Simulation summary

dicalcium nitride (Ca₂N) (space group #166) by anisotropic Eliashberg theory in r²SCAN -> superconducting transition temperature from anisotropic Eliashberg theory in r2SCAN, including any correction for spin-orbit coupling 0.0 K
Cu₂GeO₃ (space group #2) by r²SCAN -> atomic volume 11.7 Å³/atom
tetragonal IrTi by r²SCAN -> heat of formation -0.93 eV atom⁻¹
FeMnTiSi (111) surface (space group #216) by r²SCAN -> surface energy 1.95 J m⁻²
Ni₁₁O₁₈ (space group #12), temperature: 300 by Boltzmann equation in r²SCAN+U (remark: without scattering by spins) -> r2SCAN+U BTE lattice thermal conductivity κ_lat at 300 K, averaged over x, y and z 29.13 W/(m K)
RuTcSc₂ (space group #225) by r²SCAN -> mass density 7.23 g/cm^3, E_hull (compound itself excluded from the hull) 210 meV atom⁻¹, cohesive energy of the solid 5.42 eV atom⁻¹, electronic density of states at the Fermi level N(EF) 1.16 per eV per atom
BiNd₂O₂ (312) surface (space group #64) by r²SCAN+rVV10 (remark: perhaps lowered by a distortion) -> surface energy 0.95 J m⁻²
Ga₂ZnNi₃ (space group #191) by r²SCAN -> mass density 7.61 g/cm^3, E_hull (compound itself excluded from the hull) 63 meV atom⁻¹, cohesive energy of the solid 3.80 eV atom⁻¹, electronic density of states at the Fermi level N(EF) 0.37 per eV per atom
tin monoxide (SnO) (space group #159) by HSE06, on the structure from r²SCAN+rVV10 -> optical dielectric constant ε∞ calculated with HSE06 6.07
CoFe₂As₂P₄ (space group #2), gap: G0W0, wavelength: 248, thickness: 500 by r²SCAN with independent particles and G0W0's gap, at long wavelengths -> long-wavelength refractive index (IPA) 4.60, long-wavelength birefringence in the independent-particle approximation 0.223
AuCu₈Ag₃O₆ (203̄) surface (space group #12) by r²SCAN+U -> ionization potential 5.56 eV
Pd2AuZn (space group P4/mmm) by r²SCAN -> atomic volume 15.1 Å³/atom
B1 lanthanum monotelluride, wavelength: 633, thickness: 10 by GGA-PBEsol -> lowest principal plasma energy 4.98 eV, Ep,mid/Ep,max of the three principal plasma energies 1, reflectivity at 633 nm 28 %, localised surface plasmon Q factor (−ε1/ε2) for 633 nm light 0.00, color coordinate L* 52, a* (redness/greenness) 13
Au₂Pd₅O₈ (space group #14) by GGA-PBEsol -> B0 129 GPa
La2O2Te (space group I4/mmm), (103) surface by r²SCAN -> surface energy 0.68 J m⁻²
GaCuSi₂As₄ (space group #121) by HSE -> calculated lowest direct bandgap 0.77 eV, mass density 4.80 g/cm^3, E_hull (compound itself excluded from the hull) 34 meV atom⁻¹